First-principles data

DFT (LDA) gives hexagonal InGaO3 [P63/mmc] (at 6 GPa) a computed minimum direct energy gap of 2.000 eV. In the lab, InGaO3 (β-Ga2O3 type, C2/m) at ambient pressure shows a band gap of 3.3 eV (approximate).

PET-OMat-S (machine-learned potential) gives tantalum tungsten nitride (TaW5N6) [Cm] a bulk modulus B of 357 GPa.

AM05 gives Ba2BiNbO6 [P4/mmm] a DOS within ~0.2 eV of E_F of 0.116 states/eV per atom.

DFT-PBE gives C2NbSi [P63mc] (remark: doubtful: it includes the strain energy of another functional's geometry) a formation enthalpy of 0.11 eV atom⁻¹.